Computed values

With HSE06, we obtain for the point defect Re_{Al} in cubic AlSb a zero phonon line (hole capture at charge -1) of 1.39 eV, a relaxation energy (hole capture at charge -1) of 0.19 eV, a mean phonon energy (hole capture at charge -1) of 23 meV, a lower bound on the Huang Rhys factor (hole capture at charge -1) of 8.2, a classical barrier to nonradiative capture (hole capture at charge -1) of 1.87 eV and an emission peak if radiative (hole capture at charge -1) of 1.20 eV.